Calculated properties

PdSbF₆ (space group #225) by MS-B86bl → density of states within about 0.4 eV of the Fermi energy 0.458 states/eV per atom
Co₄Ir₂TaTi (space group #25), neutral cobalt vacancy (site 2 of 4), 32-atom cell by DFT (r2SCAN) → density of states within about 0.4 eV of the Fermi energy 0.702 states/eV per atom, near-EF spin polarization -55.13 %, M_tot per cell 15.99 μB, largest single-site spin moment (m_max) 1.351 μB
Fe₂MnTi₃ (space group #123), neutral manganese on the iron site, 24-atom cell by DFT (PBEsol) → density of states within about 0.4 eV of the Fermi energy 0.713 states/eV per atom, near-EF spin polarization -22.32 %, M_tot per cell 2.372 μB, largest single-site spin moment (m_max) 0.668 μB
Ti4SiC2Sb (space group P-6m2), neutral Sb-on-Ti antisite (site 1 of 2), 32-atom cell by DFT (PBEsol) → density of states within about 0.4 eV of the Fermi energy 0.497 states/eV per atom
Pt₂RhMg₃ (space group #164), neutral platinum vacancy (site 2 of 3), 48-atom cell by DFT (r2SCAN) → density of states within about 0.4 eV of the Fermi energy 0.260 states/eV per atom
RhAgF₅ (space group #15), neutral fluorine vacancy (site 2 of 3), 28-atom cell by DFT (PBEsol) → density of states within about 0.4 eV of the Fermi energy 0.702 states/eV per atom, near-EF spin polarization -26.07 %, M_tot per cell 2.794 μB, largest single-site spin moment (m_max) 0.374 μB
Pt₃CaB (space group #187), boron-site nitrogen, 1 in 6 by hybrid DFT (HSE06) → density of states within about 0.4 eV of the Fermi energy 0.229 states/eV per atom
Al₃IrTi (space group #221), neutral hydrogen in an interstitial position, 30-atom cell by DFT (PBEsol) → density of states within about 0.4 eV of the Fermi energy 0.823 states/eV per atom, near-EF spin polarization 26.19 %, M_tot per cell 4.082 μB, largest single-site spin moment (m_max) 0.412 μB
SnGe2Si5 (space group P3m1), neutral Sn vacancy (next to 3 Ge and 1 Si), 48-atom cell by DFT (LDA) → density of states within about 0.4 eV of the Fermi energy 0.152 states/eV per atom
Ti5VAlC3 (space group R3m), neutral Ti-on-V antisite, 40-atom cell by DFT (r2SCAN) (remark: doubtful) → density of states within about 0.4 eV of the Fermi energy 0.480 states/eV per atom, near-EF spin polarization 10.54 %, M_tot per cell 3.258 μB, largest single-site spin moment (m_max) 1.734 μB
Mg2Ga (space group P31c) by mBEEF → density of states within about 0.4 eV of the Fermi energy 0.335 states/eV per atom
Au₂YSi₂ (space group #139), silicon-site indium, 1 in 10 by DFT (PBEsol) → density of states within about 0.4 eV of the Fermi energy 0.262 states/eV per atom